First-principles data

DFT (PBEsol) gives the (010) facet of YScIn2N4 (No. 12) (8.3 Å thick) a mean NN distance of 2.213 Å, a slab thickness between the outermost nuclei of 6.689 Å and a closest atom–atom distance of 2.089 Å.
DFT (PBEsol) predicts that the (010) facet of PbZnS2 (No. 8) (3.7 Å thick) has a mean NN distance of 2.357 Å, a slab thickness between the outermost nuclei of 1.713 Å and a closest atom–atom distance of 2.251 Å.
DFT (PBEsol) predicts that the (0001) facet of EuCd2As2 (No. 164) (14.2 Å thick) has a mean NN distance of 2.735 Å, a slab thickness between the outermost nuclei of 11.77 Å and a closest atom–atom distance of 2.610 Å.
DFT (PBEsol) gives the (111) facet of L12 ScIn3 (5.1 Å thick) a mean NN distance of 2.998 Å, a slab thickness between the outermost nuclei of 2.827 Å and a closest atom–atom distance of 2.998 Å.
DFT (PBEsol) predicts that the (010) surface of TaNb2P3 (Cc) (7.0 Å film) has a mean NN distance of 2.440 Å, a slab thickness between the outermost nuclei of 6.108 Å and a closest atom–atom distance of 2.364 Å.
DFT (PBE) predicts that the (110) facet of ordered Cs0.5Rb0.5 (No. 221) (12.2 Å thick) has a mean NN distance of 5.064 Å, a slab thickness between the outermost nuclei of 8.417 Å and a closest atom–atom distance of 5.018 Å.
DFT (PBE) gives the (100) facet of theta-Al2O3 (No. 12) (5.8 Å thick) a mean NN distance of 1.806 Å, a slab thickness between the outermost nuclei of 3.948 Å and a closest atom–atom distance of 1.788 Å.
DFT (PBEsol) gives the (10-10) surface of GaAl5N6 (P31m) (14.1 Å film) a mean NN distance of 1.865 Å, a slab thickness between the outermost nuclei of 12.61 Å and a closest atom–atom distance of 1.789 Å.